DFT results

Formula, Space group, Case, Functional, Remark, Result
alpha-germanium(II) telluride, R3m, "substitutional aluminum on the germanium site (Al_Ge), with the pure elements as reservoirs", r2SCAN+rVV10 with HSE06 band edges, not checked against measurements, formation energy with Fermi level in mid gap -0.16 eV; most stable charge with Fermi level in mid gap 0.00 e
the aqueous cleavage of the Si-H bond of Si(OSiH3)(SiH3)(OH)-H (a cluster model of silicon with oxygen) by HF2⁻, -, "3 further explicit waters, etchant at 1 mol/L, associative path", ωB97M-V/SMD//B3LYP-D4, this method missed its lab check, "Gibbs energy of the reactant complex relative to the separated reactants (25 °C) 18.7 kJ/mol; Gibbs energy of the first transition state relative to the separated reactants (Si-F forms, 25 °C) 40.9 kJ/mol; Gibbs energy of the intermediate relative to the separated reactants (adduct, 25 °C) 25.4 kJ/mol; Gibbs energy of the second transition state relative to the separated reactants (Si-H breaks and H transfer, 25 °C) 42.9 kJ/mol; Gibbs energy of the product complex relative to the separated reactants (25 °C) -84.9 kJ/mol"
a-HfO2 with a surface OH coverage of 6.7 per nm², -, "reaction [C4H12NSi]* + Ru(tmm)(CO)3 → [C4H12NSi]Ru(tmm)(CO)2* + CO (Ru(tmm)(CO)3 = tricarbonyl(trimethylenemethane)ruthenium) at a full inhibitor layer of bis(dimethylamino)dimethylsilane (bound by SiMe2(NMe2)2 + H* → SiC4H12N* + C2H7N; 1.7 per nm²), 1.19 nm² cell", r2SCAN+rVV10, an unconfirmed saddle; one patch of a glass that a learned potential made, Bader charge of the reacting N atom at the transition state -1.46 e; Bader charge of the reacting Ru atom at the transition state 0.86 e; Bader charge of the reacting C atom at the transition state 1.14 e
amorphous 3:1:1 indium-gallium-zinc oxide, -, "O atom (neighbours In at 2.07 Å (which has 4 O), In at 2.22 Å (5 O), In at 2.25 Å (6 O), In at 2.35 Å (6 O); 2.72 Å from the defect) at an O vacancy (charge +1; the missing O was bonded to 3 In; nearest metals In at 2.1 Å, In at 2.1 Å, In at 2.1 Å, Ga at 3.5 Å and In at 3.8 Å)", HSE06 on r2SCAN geometries, a learned potential made the glass; this form is never the stable one in HSE06, net s spin on the atom (in its PAW sphere) 0.008 electrons; net p spin on the atom (in its PAW sphere) 0.076 electrons
aqueous-phase [Hf(HPO4)(H2O)6]2+, -, "dodecahedral, singlet, ligand bound by 2 phosphoryl O, protonated at phosphoryl O; ligand, in any protonation state: phosphate", ωB97M-V/SMD//B3LYP-D4 with 12 explicit outer waters, -, total intrinsic atomic orbital charge on the outer waters 0.78 e
gaseous Mo(CO)4(NMe3), -, name: tetracarbonyl(trimethylamine)molybdenum, ωB97M-V without VV10//ωB97X-D3(BJ), not checked against measurements, mean static electronic polarizability 22.8 Å³
otherwise H-covered Si(001)-2×1, -, "band of the umbrella of GeH3 bonded to Ge (one mode per cell) at the reacting site before the step GeH3* → GeH* + H2(g) (at the two atoms of one dimer (Ge-GeH3 and Ge-H)), 2.4 nm² cell", PBEsol, "not checked against measurements; rough, from few k-points", "infrared intensity (per cell, summed over both in-plane directions) 150 km/mol"
reaction of [Ni(H2O)6]²⁺ with CH3O3S⁻ in water to give [Ni(CH3O3S)(H2O)5]⁺ and H2O, -, "ligand, in any protonation state: methanesulfonate", LC-ωPBE-D3(BJ)/SMD//B3LYP-D4 with no outer waters, the same calculation in ωB97M-V/SMD missed its lab check; the method's mean absolute error on like measurements is 8.8 log units, log10 of the binding constant at 25 °C 3.1
α-cristobalite SiO2(101) with 4.9 single silanols per nm², -, "C atom (in C3H9O3Si; bonded to 3 H and Si; one of 2 alike) of the adsorbed product of the step O-SiMe3* + O3 → O-SiMe2(CH2-OOOH)* (earlier: SiMe3(NMe2) binds at O-H and loses NMe2 as HNMe2), coverage 0.61 per nm²", r2SCAN+rVV10, the product may have lower forms, bond length C-H 1.09 Å; bond length C-Si 1.85 Å; height above the adsorbate-free surface's top heavy atom 1.6 Å
perovskite SrZrO3 with 2 Ba for Sr in 8 formula units, -, "one quasi-random cell, stress-free, space group P21/m", r2SCAN+rVV10, not checked against measurements, calculated band gap 4.11 eV
Ru (elemental ruthenium), P6_3/mmc, "exchange of a solute Re atom with a neighboring Ru vacancy, 2.7 Å jump with fractional vector 1, 1, 0", r²SCAN, not checked against measurements, energy barrier 2.55 eV
amorphous InGaZnO4, -, "O atom (bonded to 2 In and 1 Ga; 3.72 Å from the defect) at an O vacancy (charge 0; the missing O was bonded to 2 In and 1 Zn; nearest metals In at 1.8 Å, In at 1.8 Å, Zn at 2.9 Å, Zn at 3.4 Å and Ga at 3.6 Å)", HSE06 on r2SCAN geometries, such values missed their lab check; a learned potential made the glass, quadrupole coupling C_Q of ¹⁷O 4.44 MHz
Ta, Im-3m, "in compression along [100], other stresses relaxed", r²SCAN, -, "transverse strain (perpendicular to the load and to [010], at 6.2% compressive strain) 2.9 %; transverse strain (perpendicular to the load and to [010], at 6.5% compressive strain) 3.0 %; transverse strain (perpendicular to the load and to [010], at 7% compressive strain) 3.4 %; transverse strain (perpendicular to the load and to [010], at 8% compressive strain) 3.9 %; transverse strain (perpendicular to the load and to [010], at 10% compressive strain) 5.1 %"
c-indium sesquioxide, -, "fluorine–fluorine complex (F_O–F_i), charge 0, atom: In with 5 O at 2.14 to 2.25 Å and 2 F at 2.17 to 2.20 Å, 2.2 Å from the defect", HSE06 ΔSCF on r2SCAN geometries, "such values missed their lab check, which had only other elements", core-level In 3d binding-energy shift (relative to the same site in the perfect crystal) 0.13 eV; core-level In 3d binding-energy shift (relative to the mean over In's sites in the perfect crystal) 0.14 eV
F on O's site in amorphous In-Ga oxide (In:Ga = 3:1), -, mean over sites, HISS, a learned potential made the glass; not checked against measurements, "reaction energy of filling the O vacancy (negative if favourable) (from ½F2, charge +2 when empty and +1 when filled, Fermi level at the conduction band minimum) -4.73 eV"
*SiH4 + *F → *SiH3 + *HF on W(110), -, -, r2SCAN+rVV10//rev-vdW-DF2, not checked against measurements, reaction energy (each species adsorbed separately) 1.40 eV